Computed values

* CsSe<sub>3</sub>Te (space group P2<sub>1</sub>/c), (001) slab, d<sub>slab</sub> = 13.1 Å: HSE surface energy γ 0.1 J/m2
* Hf3ZrC2Sn2 (space group P3m1), neutral C vacancy (next to 3 Hf and 3 Zr), 32-atom cell, from the pure elements: optPBE-vdW (remark: doubtful: it includes the strain energy of another functional's geometry) E<sub>f</sub> 3.3 eV
* Cd3SSe2 (space group P63mc): LDA (remark: doubtful: it includes the strain energy of another functional's geometry) E<sub>f</sub> -0.6 eV atom⁻¹
* AuI<sub>2</sub>Rb<sub>3</sub> (space group I4/mmm), (100) slab, d<sub>slab</sub> = 7.6 Å: HSE surface energy γ 0.2 J/m2
* Y2Si3Ge3 (space group C2/m): GGA-PBEsol bulk modulus B 89 GPa
* Al<sub>2</sub>AsIn<sub>3</sub>Sb<sub>4</sub> (space group C2), (100) slab, d<sub>slab</sub> = 19.8 Å: GGA-PBEsol computed E<sub>g</sub> (direct) 0.795 eV
* YScIrZn, (110) film, about 10 Å thick, with Lu for the outermost Sc: BEEF-vdW E<sub>vac</sub> − E<sub>F</sub> 3.5 eV
* Hf<sub>2</sub>S<sub>10</sub>Sn<sub>2</sub>Zr (space group Cm), sheet, 2 monolayers: GAM electron affinity χ 5.6 eV
* BiIn<sub>3</sub>Sb<sub>2</sub>Te<sub>9</sub> (space group Cm), sheet, 2 monolayers: HSE06+D3(BJ) (remark: doubtful) VBM depth below vacuum 5.4 eV
* GaMnPd<sub>2</sub> (space group I4/mmm), (100) slab, d<sub>slab</sub> = 7.9 Å: r²SCAN E<sub>vac</sub> − E<sub>F</sub> 4.4 eV
* AsIn<sub>5</sub>Sb<sub>4</sub> (space group Cm): GGA-PBEsol lowest ω<sub>opt</sub>(Γ) (< 0 if imaginary) 35.84 cm^-1
* Bi<sub>2</sub>SiTi<sub>4</sub> (space group I4/mcm), (101) slab, d<sub>slab</sub> = 4.4 Å: GGA-PBEsol E<sub>vac</sub> − E<sub>F</sub> 4.3 eV
* Pt, (111) film, roughly 9 Å in thickness, outermost Pt sites occupied by Ni: WC net magnetic moment μ 0.6 μ_B/atom
* Ta5Nb2Ni6 (space group R-3m), (10-11) surface, 8.3 Å film: r²SCAN surface energy γ 2.9 J/m2
* CaS<sub>5</sub>Sn<sub>2</sub> (space group Pmmn), sheet, 1L: r2SCAN+rVV10 m<sub>h</sub>* (harmonic average over directions) 0.672 mₑ
* Mg<sub>8</sub>SiSn<sub>3</sub> (space group Pm-3m): PET-OMat-S (machine-learned potential) cell volume per atom 25 Å³/atom
* Al<sub>2</sub>OS<sub>5</sub>Si<sub>2</sub> (space group Cm): LDA (remark: doubtful) m<sub>h</sub>* (harmonic average over directions) 0.562 mₑ
* ScCuSe2 (space group C2/m), (001) surface, 11.7 Å film: HSE12s computed E<sub>g</sub> (direct) 1.898 eV
* As<sub>2</sub>GaIn<sub>2</sub>P (space group Pm), tin substitutional on arsenic (Sn<sub>As</sub>) (site 4 of 4), site fraction 1/8: optB88-vdW (remark: doubtful: it includes the strain energy of another functional's geometry) energy of substitution 1.2 eV
* MnO<sub>6</sub>Pd<sub>2</sub> (space group P-31m), sheet, 2 monolayers: HSE12 computed band gap 3.4 eV
* Mg<sub>2</sub>Pt (space group I4/mcm), (101) slab, d<sub>slab</sub> = 10.5 Å: PET-OMAD-S (machine-learned potential) surface energy γ 1.1 J/m2
* Co<sub>3</sub>O<sub>6</sub>Rb (space group C2/m), (010) slab, d<sub>slab</sub> = 8.4 Å: HSE VBM depth below vacuum 7.2 eV
* As<sub>2</sub>SiSr (space group I-42d): MS2 (remark: doubtful: it includes the strain energy of another functional's geometry) E<sub>f</sub> -0.6 eV atom⁻¹
* Hf2Pd3Ag (space group P4mm): GGA-PBEsol cell volume per atom 17 Å³/atom